At the r2SCAN meta-GGA level, a neutral zinc-on-tellurium antisite (Zn_{Te}) in ordered ZnS0.75Te0.25 in #115 (32-atom cell, from the pure elements) (remark: doubtful: it includes the strain energy of another functional's geometry) shows a formation energy E_f of 2.73 eV.

According to MACE-MPA-0 (machine-learned potential), a neutral tellurium-on-platinum antisite (Te_{Pt}) (next to 2 Ag and 4 Te) in Pt2AgTe3 in #164 (36-atom cell, from the pure elements) has a formation energy E_f of 1.09 eV.

According to MS-PBEl, a neutral titanium vacancy (V_{Ti}) in ZrTiPd in #123 (54-atom cell, from the pure elements) (remark: doubtful: it includes the strain energy of another functional's geometry) has a formation energy E_f of 2.75 eV.

At the GGA-PBEsol level, a neutral indium vacancy (V_{In}) in MgZr4InC2 in #187 (32-atom cell, from the pure elements) shows a formation energy E_f of 2.67 eV.

At the GGA-PBEsol level, a neutral aluminum vacancy (V_{Al}) in BaGaAl in #156 (54-atom cell, from the pure elements) shows a formation energy E_f of 1.27 eV.

At the r2SCAN meta-GGA level, a neutral iridium vacancy (V_{Ir}) (12-fold site) in Y2Ir5P2 in #123 (36-atom cell, from the pure elements) shows a formation energy E_f of 1.76 eV.

According to r²SCAN-L, a neutral carbon vacancy (V_{C}) in Si3C in #164 (32-atom cell, Si-rich) has a formation energy E_f of 0.86 eV.

At the r²SCAN+rVV10 level, a neutral selenium vacancy (V_{Se}) (site 3 of 3) in ordered MoS0.5Se1.5 in #25 (48-atom cell, from the pure elements) shows a formation energy E_f of 2.88 eV.

According to DFT-LDA, a neutral Se vacancy (site 3 of 5) in Mg2Cd4SSe5 in Pm (48-atom cell, from the pure elements) (remark: doubtful: it includes the strain energy of another functional's geometry) has a formation energy E_f of 3.23 eV.

At the HSE06 hybrid DFT level, a neutral gold-on-palladium antisite (Au_{Pd}) (next to 2 Au, 6 Pd and 4 Ta) in Ta3Pd7Au2 in #139 (24-atom cell, from the pure elements) (remark: doubtful: it includes the strain energy of another functional's geometry) shows a formation energy E_f of 1.01 eV.

At the HSE06+D3(BJ) level, a neutral S-on-Sb antisite in SbSBr in Pnma (24-atom cell, from the pure elements) (remark: doubtful: it includes the strain energy of another functional's geometry) shows a formation energy E_f of 2.18 eV.

At the GGA-PBEsol level, a neutral In vacancy in LaInAl in P31m (27-atom cell, from the pure elements) shows a formation energy E_f of 2.02 eV.

At the GGA-PBEsol level, a neutral Nb-on-Ti antisite in Ti2TaNbCo12 in P4/mmm (32-atom cell, from the pure elements) (remark: doubtful: the cells may be in different spin or electronic states, so their differences needn't come from the stated change) shows a formation energy E_f of 0.35 eV.

At the r2SCAN meta-GGA level, a neutral molybdenum-on-silicon antisite (Mo_{Si}) in TiMoSi in #62 (24-atom cell, from the pure elements) shows a formation energy E_f of 4.02 eV.

According to PET-OMAD-S (machine-learned potential), a neutral Au-on-Pt antisite in CaPt4Au8 in C2/m (26-atom cell, from the pure elements) has a formation energy E_f of 0.11 eV.

According to HSE06 hybrid DFT, a neutral W vacancy (next to 6 Te) in W3Se2Te4 in P-6m2 (36-atom cell, from the pure elements) (remark: doubtful: it includes the strain energy of another functional's geometry) has a formation energy E_f of 2.79 eV.